Computed values

## sinoite (disilicon dinitride oxide), nitrogen-on-oxygen antisite adjacent to an oxygen-site vacancy (NO–VO), charge -1, atom: O with 2 Si at 1.62 to 1.63 Å, 3.6 Å from the defect
PBEsol ΔSCF on r2SCAN geometries results
remark: such values missed their lab check
O 1s core-level shift relative to the perfect crystal: -0.64 eV

## 2×1-reconstructed Si(100) slab with both atoms of every dimer singly H-terminated, O atom (in Cl2HMoO; bonded to Mo) of reacted MoO2Cl2 (split into Cl2HMoO (with H from the slab, on Si) and O (on Si)), at a coverage of 0.85/nm²
HSE06 ΔSCF on r2SCAN+rVV10 geometries results
remark: not checked against measurements; other products may be lower; less sure, as electrons probably drifted into a level that the hole pulls down
O 1s XPS chemical shift referenced to the O atom bonded to Mo in the free MoO2Cl2 molecule: -2.51 eV

## amorphous multicomponent oxide with In, Ga and Zn cations in a mole ratio of 4:2:3, O atom (neighbours Ga at 1.87 Å (which has 4 O), In at 2.13 Å (6 O), In at 2.16 Å (5 O)), melt-quench model no. 6, without defects
r2SCAN ΔSCF results
remark: not checked against measurements; a learned potential made the glass
EB(O 1s) − ⟨EB(O 1s, defect-free film)⟩: -0.01 eV

## amorphous indium gallium oxide with an atomic In:Ga ratio of 1:1, O atom (neighbours Ga at 1.98 Å (which has 5 O), In at 2.18 Å (6 O), In at 2.24 Å (6 O), In at 2.45 Å (4 O); 3.63 Å from the defect) at an O vacancy holding one H (charge -1; as H on metal; the missing O was bonded to 3 In; nearest metals In at 1.7 Å, In at 1.9 Å, In at 2.4 Å, Ga at 3.4 Å and In at 3.4 Å)
r2SCAN ΔSCF results
remark: not checked against measurements; a learned potential made the glass; metals trap two of the electrons, and in HSE06 such forms are almost never as stable as charge +1; without the cell's charged background, about 0.2 eV higher per unit of positive charge
EB(O 1s) − ⟨EB(O 1s, defect-free film)⟩: -0.44 eV